DFT results

Calculations on InSn4Bi (space group C2/m, #12) with r²SCAN yield a Fermi velocity (RMS average) of 12.52 10⁵ m/s, an unscreened plasma frequency along a of 8.96 eV, a plasma frequency along the b axis of 8.99 eV and a plasma frequency along the c axis of 7.27 eV.